{"compound": "gaseous CF3Br", "system": "name: bromotrifluoromethane", "method": "CCSD(T)//ωB97X-D3(BJ)", "remark": "a structure keeps a stray imaginary mode", "first adiabatic ionization energy [eV]": 11.37}
{"compound": "O-O dimer formed by self-trapped holes (peroxide, defect charge +2) in a-InGaZnO₄ at a reduced mass density of 5.24 g/cm³", "method": "HSE06 (relaxed in HSE06)", "remark": "a learned potential made the glass; not checked against measurements, and a related check on crystals missed", "standard deviation over sites at the top of the valence band of the effective correlation energy U [eV]": 0.43}
{"compound": "gas-phase dissociation Hf(MeCp)Me → Hf(MeCp) + CH3", "method": "B2GP-PLYP-D3(BJ)//ωB97X-D3(BJ)", "remark": "not checked against measurements; spin-contaminated", "bond cleavage energy at 0 K [eV]": 3.08}
{"compound": "CH₃CH₂C* → CH₃CHC* + H* on Ru(101̄1)", "method": "RPBE//rev-vdW-DF2", "activation barrier relative to the adsorbed reactant [eV]": 0.63}
{"compound": "layer of adsorbed NO on N-terminated ε-TaN(101̄1)", "system": "1.12 nm² cell", "method": "rev-vdW-DF2", "work function at a coverage of 0.9 per nm² [eV]": 4.64, "layer-averaged Bader charge of the adsorbates at a surface density of 0.9 nm⁻² [e]": -1.52, "work function at a coverage of 1.8 per nm² [eV]": 5.11, "layer-averaged Bader charge of the adsorbates at a surface density of 1.8 nm⁻² [e]": -1.50, "work function at a coverage of 2.7 per nm² [eV]": 5.27, "layer-averaged Bader charge of the adsorbates at a surface density of 2.7 nm⁻² [e]": -1.53}
{"compound": "gas-phase electron-impact dissociative ionization Ta(SH) + e⁻ → SH⁺ + Ta + 2e⁻", "method": "B2GP-PLYP-D3(BJ)//ωB97X-D3(BJ)", "remark": "not checked against measurements; a ground state's spin is unsure; spin-contaminated; an atom's spin-orbit lowering may be too small", "0 K thermochemical threshold energy [eV]": 13.57}
{"compound": "beta-silicon nitride", "space_group": "P6₃/m", "system": "Ir replacing Si (Ir_Si)", "method": "DD-RSH-CAM", "remark": "the carriers may be the host's own; a charge may not be stable", "lowest stable charge state [e]": -5}
{"compound": "the reaction cyclo[CCCH2CHCCHCHCH2]* + O* → cyclo[CCCH2CHCCCHCH2]* + OH* on Rh(211)", "method": "RPBE//rev-vdW-DF2", "reaction barrier referenced to the separately adsorbed reactants [eV]": 1.28}
{"compound": "gas-phase reaction ZrF4(NCMe) → ZrF4 + MeCN", "system": "NCMe: acetonitrile", "method": "CCSD(T)//PBE0-D3(BJ)", "remark": "not checked against measurements", "enthalpy of bond dissociation at 298 K [kJ/mol]": 73.2}
{"compound": "gas-phase reaction MoCl5(NH2Me) → MoCl5 + MeNH2", "method": "a collision-limit estimate on PBE0-D3(BJ)", "remark": "not checked against measurements", "log10 of an upper bound on the high-pressure rate constant in s⁻¹ at 200 °C": 5.6, "log10 of an upper bound on the high-pressure rate constant in s⁻¹ at 300 °C": 7.8, "log10 of an upper bound on the high-pressure rate constant in s⁻¹ at 400 °C": 9.4}
{"compound": "(2×1) Si(001) with H termination everywhere else", "system": "band of the twist of GeH2 bonded to two Si (mixed with the wag of GeH2 bonded to two Si; one mode per cell) at the reacting site before the step Cl* + H* → HCl(g) (with one atom from each of two neighbouring top atoms that aren't dimerised (GeH-Cl and GeH-H); each site atom also has an outer H), 2.4 nm² cell", "method": "PBEsol", "remark": "not checked against measurements", "per-cell infrared absorption intensity for light polarized normal to the surface [km/mol]": 0.0}
{"compound": "clean Si(001)-2x1 with its in-plane lattice constant changed by −1.5%", "system": "neutral Ga atom on Si's site, 2.29 nm² cell", "method": "r2SCAN+rVV10", "remark": "includes a rearrangement of the surface", "mean length of the Ga atom's bonds to the host (in the fourth atomic layer (between the dimer rows)) [Å]": 2.38, "mean length of the Ga atom's bonds to the host (in the fourth atomic layer (under a dimer row)) [Å]": 2.45}
{"compound": "Zn-doped polar orthorhombic HfO₂ (Pca2₁) with Zn on 9.38% of cation sites and charge-compensating vacancies on 4.69% of O sites", "system": "stress-free, one quasi-random Hf29Zn3O61 cell, single domain, axis 1 the long one and 3 along the polarization as counted from fluorite", "method": "r2SCAN+rVV10", "remark": "not checked against measurements", "elastic stiffness constant C11 [GPa]": 349, "elastic stiffness constant C22 [GPa]": 373, "elastic stiffness constant C33 [GPa]": 373, "elastic stiffness constant C23 [GPa]": 128, "elastic stiffness constant C13 [GPa]": 114, "elastic stiffness constant C12 [GPa]": 142}
{"compound": "diamond-cubic Ge", "space_group": "Fd-3m", "system": "N on Ge's site next to S on Ge's site, at the measured lattice, charge +1, C3v symmetry, atom: the defect's N, with 3 Ge as neighbours", "method": "r2SCAN", "largest eigenvalue of the on-site force-constant matrix (all other atoms held fixed) [eV/Å²]": 15.7, "self-force constant along the middle principal axis with the rest of the lattice frozen [eV/Å²]": 15.7, "smallest eigenvalue of the on-site force-constant matrix with all other atoms held fixed [eV/Å²]": 3.19}
{"compound": "hydroxylated α-cristobalite SiO₂(101) surface with a single-silanol density of 4.9 OH/nm²", "system": "etch step (*NH)2(*O)SiF + CH3F(g) → (*NH)(*O)SiF2 + *NH(CH3) (CH3F breaking the Si-N back bond; NH in place of two of the site's O neighbours), 1.63 nm² cell", "method": "RPBE//r2SCAN+rVV10", "remark": "r2SCAN+rVV10 missed its lab check on barriers; a lower path may exist", "activation energy Ea, referenced to the adsorbed state [eV]": 3.20, "ETS − E_separated reactants [eV]": 3.09, "reverse barrier from an intermediate [eV]": 2.26}
{"compound": "monoclinic (P21/c) ZrO₂ where Sc occupies 12.5% of the cation sites and F occupies 6.25% of the anion sites", "system": "stress-free, one quasi-random Zr28Sc4O60F4 cell", "method": "HSE06", "remark": "not checked against measurements", "mean optical dielectric constant": 4.35}